First-principles data

With PBEsol + transition-state theory with r2SCAN vibrations, we obtain for the Si adatom on Ni/Si-terminated δ-Ni2Si(101) (ideal surface with the energetically preferred termination) (remark: the same calculation in r2SCAN missed its lab check on pure metals' adatoms; a lower path may exist) a log10 of the defect diffusivity perpendicular to [010] in cm²/s at 300 °C of -13.2, a log10 of the surface diffusion coefficient for mass transport times layer thickness, δD_s in cm³/s, at 100 °C across [010] for the stoichiometric crystal of -31.0, a log10 of the surface diffusion coefficient for mass transport times layer thickness, δD_s in cm³/s, at 300 °C across [010] for the stoichiometric crystal of -23.4 and a log10 of the surface diffusion coefficient for mass transport times layer thickness, δD_s in cm³/s, at 400 °C across [010] for the stoichiometric crystal of -21.3.